a-Te-Ga-Ge (28 at.% Ga and 14 at.% Ge, balance Te) / r2SCAN+rVV10 (remark: a learned potential made the glass) / density 5.376 g/cm³ / Young's modulus 29.4 GPa / mean coordination 3.13 / mean bond length 2.681 Å / formation energy -0.188 eV/atom
Fe-B-Ta metallic glass (28 at.% B and 11 at.% Ta, balance Fe) / DFT (r2SCAN) (remark: a learned potential made the glass) / density 8.892 g/cm³ / mean coordination 12.0 / mean bond length 2.472 Å / formation energy -0.0402 eV/atom
amorphous Zr59B25Ti16 / DFT (r2SCAN) (remark: a learned potential made the glass) / density 5.939 g/cm³ / mean coordination 11.6 / mean bond length 2.918 Å / formation energy -0.153 eV/atom
amorphous Sb45S55 / r2SCAN+rVV10 (remark: a learned potential made the glass) / density 4.286 g/cm³ / Young's modulus 20.7 GPa / mean coordination 2.52 / mean bond length 2.537 Å / formation energy -0.175 eV/atom